Calculated properties

Within r2SCAN, Ba2MgAgZn2 in Ibam is found to have a mean Bader basin volume (Ba) of 34.6 Å³, a mean Bader basin volume (Mg) of 10.6 Å³, a mean Bader basin volume (Ag) of 26.6 Å³ and a mean Bader basin volume (Zn) of 36.8 Å³.